gas-phase dissociative ionization e⁻ + PGMEA → CH3OCH2CH(CH3)OCO + CH3⁺ + 2 e⁻, parent molecule: 1-methoxy-2-propyl acetate | PBE0-D3(BJ)//ωB97X-D3(BJ) | thermochemical threshold at 0 K 13.92 eV
polar o-ZrO2 with 6.25% of the cations replaced by Y and 1.56% of the O sites left vacant as compensation, (001) film, equibiaxial strain -2%, one SQS realization (Zr30Y2O63), lowest unconstrained path found for polarization switching in 32 f.u. | LDA (remark: not checked against measurements) | ΔEsw (switching barrier) 17.3 meV per formula unit
amorphous Si3N4 film surface with NH2 and NH site densities of 4.3 and 4.3 nm⁻², respectively, reaction [C6H4N3]* + HfCp(NMe2)3 → NMe2* + [C6H4N3]Hf(C5H5)(NMe2)2 (HfCp(NMe2)3 = (cyclopentadienyl)tris(dimethylamido)hafnium) at a full inhibitor layer of benzotriazole (bound by benzotriazole + NH2* → C6H4N3* + NH3; 3.4 per nm²), less one molecule per cell,, at a gas pressure of 10 Pa, in a 1.16 nm² simulation cell | transition-state theory on r2SCAN+rVV10 (remark: not checked against measurements; its edge-sharing tetrahedra may be unusually reactive; one patch of a glass that a learned potential made; the slab has a lower form; with estimated vibrations) | log10 of the net turnover frequency in s⁻¹ at 150 °C, neglecting competing reactions -24.9 | log10 of the net turnover frequency in s⁻¹ at 250 °C, neglecting competing reactions -21.4 | log10 of the net turnover frequency in s⁻¹ at 350 °C, neglecting competing reactions -19.0
monoclinic ZnGaInO4 in P2/m, vacant O site neighboring Al incorporated on the Ga sublattice, ordered cation arrangement, at the O site with 2 Ga and 2 Zn nearest neighbours, mean distance 1.99 Å, net magnetization 1 μB in charge state +1 and 0 μB in charge state 0, metastable structure in charge state +1 | HSE06 (remark: one charge is never the lowest (negative U); the pair isn't bound at some charges; such energies were too low in their lab check) | Franck-Condon photoionization energy for electron release from charge 0 2.12 eV | vertical optical emission energy, defect to valence band, charge 0 before capture 0.90 eV